formula	space group	functional	result
AcSiBO5	P3121	r2SCAN	nearest neighbours (B–O) 1.46 Å; nearest neighbours (Si–O) 1.60 Å; nearest neighbours (Ac–O) 2.48 Å
MnCo	Cmme	r2SCAN	nearest neighbours (Co–Co) 2.39 Å; nearest neighbours (Mn–Co) 2.48 Å
Zn-Ga-Al compound ZnGa6Al2	#187	r2SCAN	nearest neighbours (Ga–Ga) 2.64 Å; nearest neighbours (Ga–Al) 2.84 Å; nearest neighbours (Zn–Ga) 2.85 Å
Rb4SrPu3O12	Im-3m	r2SCAN	nearest neighbours (Pu–O) 1.89 Å; nearest neighbours (Sr–O) 2.45 Å; nearest neighbours (Rb–O) 3.07 Å